Computed values

Compound & Symmetry & Case & Theory & Remark & Result \\
\hline
ZnSiAs$_{2}$ & R3m & at a pressure of 6 GPa & r2SCAN meta-GGA & without LO-TO splitting & top zone-centre optical mode 470 cm^-1 \\
Y$_{2}$IrNiB$_{2}$N$_{2}$ & P$\bar{4}$m2 & - & GGA-PBEsol & - & volume 11.8 A^3/atom \\
MgIrGa & I4mm & - & DFT-LDA & - & average DOS within approximately ±0.2 eV of the Fermi level 0.403 states/eV per atom; average Fermi velocity 3.502 10⁵ m/s \\
Rb$_{3}$K$_{3}$TeS$_{2}$Se$_{3}$ & R3 & -0.75% uniaxial strain parallel to [1$\bar{1}$00] & HSE06 hybrid DFT & - & average Poisson strain 0.230 % \\